Simulation summary

[RPBE//rev-vdW-DF2] Al/Cu-terminated η2-CuAl(001) (axes b < c < a) with adsorbed cyclo[CHCHCHCHCHCHCHCH] (remark: the same calculation in rev-vdW-DF2 missed its lab check on binding energies): harmonic ΔG_ads at 200 °C, 10 Pa = 0.22 eV, harmonic ΔG_ads at 300 °C, 10 Pa = 0.50 eV, harmonic ΔG_ads at 400 °C, 10 Pa = 0.77 eV